First-principles data

Compound  Space group  System  Method  Remark  Result  measured
orthorhombic ordered In0.5Ga0.5Te  I222  -  DFT-PBE  -  longest Ga bond length in the first coordination shell 3.636 Å  -
orthorhombic ordered Hf0.5Ti0.5OS  Cmmm  pressurized to 4 GPa  DFT-PBEsol  -  longest O bond length in the first coordination shell 2.094 Å; dilatation ΔV/V -2.524 %  -
B2 MgAg  -  uniaxially strained by +3% along [110], zero transverse strain  DFT-PBE  -  density of states N(E) averaged over approximately EF ± 0.2 eV 0.288 states/eV per atom; ⟨vF⟩ 12.56 10⁵ m/s; E(ε) − E(0) 6.031 meV per atom; uniaxial tensile stress (negative in compression) 3.318 GPa  -
cubic ZrCu  Pm-3m  under biaxial strain of -0.75% in the (001) plane  DFT-r2SCAN  -  density of states N(E) averaged over approximately EF ± 0.2 eV 1.379 states/eV per atom; ⟨vF⟩ 2.924 10⁵ m/s; E(ε) − E(0) 0.169 meV per atom; avg. in-plane stress (+ = tension) -0.360 GPa  -
orthorhombic BaY2CoO5  Immm  -  DFT-PBEsol  -  crystal density 6.319 g/cm3; mean nearest-neighbour distance 2.195 Å; a-axis length 3.669 Å; unit-cell edge length b 5.714 Å; unit cell dimension c 11.38 Å; mean Co-site bond distance (CN = 2) 1.834 Å  -
Ca2Hg3Sn  R-3m  on the lattice of Ca2Hg3Ge  PBE+D3(BJ)  doubtful: the k-mesh, or the interpolation on it, may be too coarse  density of states N(E) averaged over approximately EF ± 0.2 eV 0.472 states/eV per atom  -
Ga3Ge  P63/mmc  -  MACE-MPA-0 (machine-learned potential)  -  ΔEf 0.09 eV/atom  -
orthorhombic MnFe2Ni3  Pmmm  -  DFT-PBE  -  density of states N(E) averaged over approximately EF ± 0.2 eV 1.052 states/eV per atom; spin polarization near EF 26.20 %; largest on-site spin moment 2.446 μB  -
zinc-blende ZnSe  -  -  GLLB-SC  -  calculated Eg^dir 2.385 eV  band gap 2.8 eV (bulk)
rhombohedral Al2NP  R-3m  [1-100] axis strained uniaxially by +0.75%  DFT-PBEsol  -  V/N 11.8 Å^3/atom  -
tetragonal Sr2TiMnO6  P4/mmm  P4/mmm atomic arrangement with 33% mixed pairs  MACE-MPA-0 (machine-learned potential)  -  V/N 12.0 Å^3/atom  -
hexagonal LiZnB2  P-6m2  -  SevenNet-l3i5 (machine-learned potential)  -  elastic constant C11 -3718 GPa; elastic constant C12 3853 GPa; elastic constant C13 10.49 GPa; elastic constant C33 453.9 GPa; elastic constant C44 -4.44 GPa  -